{"compound": "freestanding (110)-oriented monoclinic HfO2 (P21/c) thin film with a thickness of 4 cation layers", "system": "no adsorbates", "method": "r2SCAN+rVV10", "remark": "not checked against measurements", "mean bond length in cation layer 1 (counted from the surface, mean of both faces) [Å]": 2.063, "mean bond length in cation layer 2 (counted from the surface, mean of both faces) [Å]": 2.111}